Simulation summary

Within optB86b-vdW, the Co2 Ge1 Zn1(110) surface (space group P4/mmm) (thickness t = 6.0 Å) is found to have a density of states within about 0.2 eV of the Fermi energy of 0.990 states/eV per atom.
Fe substituting for Be in Be1 Cu1 (space group Pm-3m) (1/16 substitution) was studied in r2SCAN+rVV10, where its density of states within about 0.4 eV of the Fermi energy equals 0.288 states/eV per atom, its spin polarization near EF equals -13.46 %, its total magnetization of the cell equals 2.45 μ_B and its highest spin magnetic moment among all atomic sites equals 2.735 μ_B.
the C2 Hf1 N1 Ti2(11-20) surface (space group P3m1) (thickness t = 7.8 Å) was studied in GGA-PBEsol, where its work function Φ equals 3.6 eV.
A neutral Br vacancy (1-fold site) in VS2N3Br2 (space group P-1) (32-atom cell) was studied in rVV10, where its total magnetization of the cell equals 1 μ_B and its highest spin magnetic moment among all atomic sites equals 0.610 μ_B.
A neutral Sc-site vacancy in Co1 Ir2 Sc3 Sn3 (space group P-62m) (27-atom host supercell) was studied in r2SCAN+rVV10, where its density of states within about 0.4 eV of the Fermi energy equals 0.541 states/eV per atom, its spin polarization near EF equals -11.50 %, its total magnetization of the cell equals 2.78 μ_B and its highest spin magnetic moment among all atomic sites equals 1.101 μ_B.
Within SOGGA, the (110) surface of CrN (space group I4/m) (15.9 Å film) is found to have a work function Φ of 4.8 eV.
Within AM05, Ca1 Ge1 La1 Sn1 (space group C2) is found to have a density of states within about 0.4 eV of the Fermi energy of 0.615 states/eV per atom.
NbIrPb (space group F-43m) was studied in GGA-PBEsol, where its computed VBM–CBM gap equals 0.7 eV.